We ran r2SCAN+rVV10 and r2SCAN on ordered MoSe1.5S0.5 in P3m1 (remark: signs depend on the cell's orientation) and found that its piezoelectric strain tensor component d15 is 1.7 pC/N, its piezoelectric strain tensor component d22 is 0.0 pC/N, its piezoelectric strain tensor component d31 is -0.1 pC/N and its piezoelectric strain tensor component d33 is 2.9 pC/N.
When the gallium aluminum telluride GaAlTe3 in Cc is calculated with r2SCAN+rVV10 and r2SCAN (remark: signs depend on the cell's orientation), the piezoelectric strain tensor component d31 is 0.5 pC/N, the piezoelectric strain tensor component d32 is 1.4 pC/N, the piezoelectric strain tensor component d33 is 0.1 pC/N and the piezoelectric strain tensor component d35 is -0.4 pC/N.